Computed values

Lu2ZrTiO7 [Imma, #74] by DFT (PBEsol) → electron effective mass 0.71 m_e
NaCoNi2O6 [C2/m, #12] by DFT (PBEsol) → electron effective mass 2.49 m_e
ordered Mg0.75Zn0.25Te [Cm, #8] by r2SCAN meta-GGA → electron effective mass 0.21 m_e
Mg2AgAlSe4 [I-42m, #121] by TASK → electron effective mass 0.24 m_e
Ag2CdSiS2Se2 [Fmm2, #42] by r2SCAN+rVV10 → electron effective mass 0.16 m_e
α-magnesium chloride [R-3m, #166] by PBEsol+D3 → electron effective mass 0.36 m_e
NaLiTe [P4/nmm] by r2SCAN meta-GGA → electron effective mass 0.46 m_e
ZrSn3O8 [Immm] by r2SCAN meta-GGA → electron effective mass 0.29 m_e